Calculations on ordered Sn$_{0.5}$Ge$_{0.5}$C$_{7}$ [Amm2] with HSE06@PBE yield a calculated band gap of 2.9 eV.

With LDA, we obtain for Cu4 In6 K1 [P-6m2] (in the unit cell of KAu$_{4}$In$_{6}$) a density of states within about 0.4 eV of the Fermi level of 0.347 states/eV per atom.

With PBE, we obtain for Ag2Ga [P-62m] (+1% biaxial strain in the (0001) plane, other dimensions held) an energy relative to the unstrained cell of 1.920 meV/atom and a mean in-plane stress, positive in tension of 1.923 GPa.

With WC, we obtain for Mn2 Te3 [R-3c] ((0001) in-plane biaxial strain of +0.8%) a net magnetic moment of 0.0 μB per atom.

With PBE, we obtain for Fe2 Ni5 Pt1 [Cmmm] a density of states within about 0.2 eV of the Fermi level of 0.763 states/eV per atom, a spin polarisation near the Fermi level of -58.55 % and a largest spin moment on one atom of 2.925 μB.

With PBE, we obtain for WO$_{3}$ (tungsten trioxide) [P1] ((001) in-plane biaxial strain of -1.5%) (remark: doubtful) a hole mass (harmonic mean over directions) of 2.772 m_e.

With PBE+D3(BJ), we obtain for Bi2 I2 Nb1 Sb1 [P-6m2] a density of states within about 0.2 eV of the Fermi level of 0.714 states/eV per atom.

With PBEsol, we obtain for O4 Sn1 Zn3 [Cm] a volume of 13 Å³ per atom.

In experiments on ZrO2 (phase not stated), the bulk modulus is 212 GPa. With PBE, we obtain for ZrO$_{2}$ (zirconia) [P4$_{2}$/nmc] a bulk modulus of 165 GPa.

With rSCAN, we obtain for LaRhPb3 [I4mm] (remark: doubtful: it includes the strain energy of another functional's geometry) a formation energy of -0.5 eV per atom.

Calculations on O1 S1 Sn1 [P2$_{1}$3] with PBE (remark: doubtful: the gap is so narrow that the bands may be crossed or inverted) yield a calculated smallest direct gap of 0.201 eV.

With CHGNet 0.3.0 (machine-learned potential), we obtain for Ir1 O8 Ru2 Ta1 [Imm2] (external pressure of 10 GPa) a volume of 11 Å³ per atom.